{"compound": "monoclinic I3Rb5Sn2", "space_group": "C2", "method": "r2SCAN+rVV10", "density [g/cm³]": 3.59, "energy above competing phases [meV/atom]": 39, "cohesive energy [eV/atom]": 2.69}
{"compound": "monoclinic CrF5Ti", "space_group": "C2/c", "method": "DFT-r2SCAN", "density [g/cm³]": 3.35, "energy above competing phases [meV/atom]": 36, "cohesive energy [eV/atom]": 5.03}
{"compound": "cubic Ag4Mg3Sn", "space_group": "Im-3m", "method": "DFT-PBE", "density [g/cm³]": 6.66, "energy above competing phases [meV/atom]": 32, "cohesive energy [eV/atom]": 2.39, "states at Fermi level [per eV per atom]": 0.29}
{"compound": "Ni4Nb2O9", "space_group": "Pbcn", "method": "r2SCAN+U", "density [g/cm³]": 5.90, "energy above competing phases [meV/atom]": 12}
{"compound": "monoclinic Cu3MnO4", "space_group": "C2/m", "method": "r2SCAN+U", "density [g/cm³]": 5.75, "energy above competing phases [meV/atom]": 24}
{"compound": "monoclinic Cl3GeRb", "space_group": "P21/m", "method": "r2SCAN+rVV10", "density [g/cm³]": 2.97, "energy above competing phases [meV/atom]": -28, "cohesive energy [eV/atom]": 3.33}
{"compound": "CsKPd", "space_group": "P63/mmc", "method": "DFT-r2SCAN", "density [g/cm³]": 4.15, "energy above competing phases [meV/atom]": 118, "cohesive energy [eV/atom]": 1.79}
{"compound": "hexagonal AsRbZn", "space_group": "P-6m2", "method": "DFT-r2SCAN", "density [g/cm³]": 4.41, "energy above competing phases [meV/atom]": -85, "cohesive energy [eV/atom]": 2.27}
{"compound": "orthorhombic Ba2Sb2Zn", "space_group": "Ibam", "method": "r2SCAN+rVV10", "density [g/cm³]": 5.46, "energy above competing phases [meV/atom]": -58, "cohesive energy [eV/atom]": 3.42}
{"compound": "AlVO4", "space_group": "I41md", "method": "DFT-r2SCAN", "density [g/cm³]": 4.24, "energy above competing phases [meV/atom]": 92, "cohesive energy [eV/atom]": 6.04}
{"compound": "monoclinic GeIr3RhSi3", "space_group": "Pm", "system": "spin polarisation off", "method": "DFT-r2SCAN", "density [g/cm³]": 12.11, "cohesive energy [eV/atom]": 6.25, "states at Fermi level [per eV per atom]": 0.38}
{"compound": "tetragonal Mn4Sb2Te", "space_group": "I-4m2", "method": "r2SCAN+rVV10", "density [g/cm³]": 5.23, "energy above competing phases [meV/atom]": 87, "cohesive energy [eV/atom]": 3.35}